Al in Fm-3m, +0.8% isotropic strain within the (111) plane / LDA / product of resistivity and electron mean free path in the ab plane 4.871 10⁻¹⁶ Ω m² / ρ0λ along c 4.981 10⁻¹⁶ Ω m² / total energy per atom referenced to zero strain 1.028 meV atom⁻¹ / mean in-plane stress (negative in compression) 1.298 GPa
fcc Au, +1% isotropic strain within the (001) plane / LDA / product of resistivity and electron mean free path in the ab plane 8.358 10⁻¹⁶ Ω m² / ρ0λ along c 8.440 10⁻¹⁶ Ω m²
hcp La, at 4 GPa / PBEsol / product of resistivity and electron mean free path in the ab plane 7.617 10⁻¹⁶ Ω m² / ρ0λ along c 5.854 10⁻¹⁶ Ω m²
gamma-MoC / PBE / product of resistivity and electron mean free path in the ab plane 15.46 10⁻¹⁶ Ω m² / ρ0λ along c 19.20 10⁻¹⁶ Ω m²
gamma-TiAl in P4/mmm / r2SCAN / product of resistivity and electron mean free path in the ab plane 8.543 10⁻¹⁶ Ω m² / ρ0λ along c 10.63 10⁻¹⁶ Ω m²
AlB2-type ScB2 / r2SCAN+D3(BJ) / product of resistivity and electron mean free path in the ab plane 9.870 10⁻¹⁶ Ω m² / ρ0λ along c 12.10 10⁻¹⁶ Ω m²
β-LiAl, -1% isotropic strain within the (001) plane / PBEsol / product of resistivity and electron mean free path in the ab plane 35.29 10⁻¹⁶ Ω m² / ρ0λ along c 27.33 10⁻¹⁶ Ω m² / total energy per atom referenced to zero strain 0.524 meV atom⁻¹ / mean in-plane stress (negative in compression) -0.644 GPa
YB2 in I4/mmm, constrained to the YC2 lattice / PBEsol / product of resistivity and electron mean free path in the ab plane 13.97 10⁻¹⁶ Ω m² / ρ0λ along c 5.381 10⁻¹⁶ Ω m²
β-Sn in I41/amd / PW91 / product of resistivity and electron mean free path in the ab plane 7.935 10⁻¹⁶ Ω m² / ρ0λ along c 9.736 10⁻¹⁶ Ω m²
Li in Im-3m, +1.6% isotropic strain within the (001) plane / PBEsol / product of resistivity and electron mean free path in the ab plane 9.388 10⁻¹⁶ Ω m² / ρ0λ along c 9.259 10⁻¹⁶ Ω m² / total energy per atom referenced to zero strain -0.343 meV atom⁻¹ / mean in-plane stress (negative in compression) -0.085 GPa
fcc Pd, -3% isotropic strain within the (001) plane / PBE / product of resistivity and electron mean free path in the ab plane 4.077 10⁻¹⁶ Ω m² / ρ0λ along c 4.390 10⁻¹⁶ Ω m² / total energy per atom referenced to zero strain 12.64 meV atom⁻¹ / mean in-plane stress (negative in compression) -4.686 GPa
InAlP2 in R-3m, constrained to the InGaP2 lattice / PBEsol / product of resistivity and electron mean free path in the ab plane 13.40 10⁻¹⁶ Ω m² / ρ0λ along c 9.604 10⁻¹⁶ Ω m²
hcp Ag, +1% isotropic strain within the (0001) plane / r2SCAN / product of resistivity and electron mean free path in the ab plane 8.404 10⁻¹⁶ Ω m² / ρ0λ along c 8.763 10⁻¹⁶ Ω m² / mean in-plane stress (negative in compression) 1.651 GPa
BaAu2 in P6/mmm / PBEsol / product of resistivity and electron mean free path in the ab plane 19.27 10⁻¹⁶ Ω m² / ρ0λ along c 35.08 10⁻¹⁶ Ω m²
ZrGa3 in I4/mmm / r2SCAN / product of resistivity and electron mean free path in the ab plane 14.97 10⁻¹⁶ Ω m² / ρ0λ along c 16.51 10⁻¹⁶ Ω m²
IrPtNiAl3 in P4mm / PBEsol / product of resistivity and electron mean free path in the ab plane 11.82 10⁻¹⁶ Ω m² / ρ0λ along c 15.19 10⁻¹⁶ Ω m² / Poisson's ratio (Hill) 0.337 / longitudinal sound velocity vl (polycrystalline) 5.252 km/s / transverse wave speed cT in a polycrystalline solid 2.603 km/s / ΘD (elastic) 368.5 K
MoCoCu2 in P4mm / r2SCAN / product of resistivity and electron mean free path in the ab plane 7.976 10⁻¹⁶ Ω m² / ρ0λ along c 20.91 10⁻¹⁶ Ω m²
NbRe2 in P-3m1 / r2SCAN / product of resistivity and electron mean free path in the ab plane 5.628 10⁻¹⁶ Ω m² / ρ0λ along c 5.848 10⁻¹⁶ Ω m² / Poisson's ratio (Hill) 0.302 / longitudinal sound velocity vl (polycrystalline) 5.501 km/s / transverse wave speed cT in a polycrystalline solid 2.931 km/s / ΘD (elastic) 389.6 K
L12 ZrIr3 in Pm-3m, +3% biaxial strain in the (001) plane / PBEsol / product of resistivity and electron mean free path in the ab plane 8.258 10⁻¹⁶ Ω m² / ρ0λ along c 7.117 10⁻¹⁶ Ω m² / total energy per atom referenced to zero strain 34.77 meV atom⁻¹ / mean in-plane stress (negative in compression) 12.04 GPa
B2 TiRu in Pm-3m, (001)-plane biaxial strain: +1%, cell clamped out of plane / PBE+rVV10L / product of resistivity and electron mean free path in the ab plane 15.68 10⁻¹⁶ Ω m² / ρ0λ along c 15.64 10⁻¹⁶ Ω m² / total energy per atom referenced to zero strain 4.618 meV atom⁻¹ / mean in-plane stress (negative in compression) 5.129 GPa
γ-ZrH / r2SCAN / product of resistivity and electron mean free path in the ab plane 20.74 10⁻¹⁶ Ω m² / ρ0λ along c 8.749 10⁻¹⁶ Ω m²
Ti in P6/mmm, at 8 GPa / PBEsol / product of resistivity and electron mean free path in the ab plane 11.41 10⁻¹⁶ Ω m² / ρ0λ along c 12.63 10⁻¹⁶ Ω m²
trigonal BaSi2 in P-3m1 / PBEsol / product of resistivity and electron mean free path in the ab plane 18.76 10⁻¹⁶ Ω m² / ρ0λ along c 25.64 10⁻¹⁶ Ω m²
Nb2TaCN2 in P3m1 / PBEsol / product of resistivity and electron mean free path in the ab plane 10.92 10⁻¹⁶ Ω m² / ρ0λ along c 34.80 10⁻¹⁶ Ω m² / Poisson's ratio (Hill) 0.237 / longitudinal sound velocity vl (polycrystalline) 7.626 km/s / transverse wave speed cT in a polycrystalline solid 4.476 km/s / ΘD (elastic) 667.6 K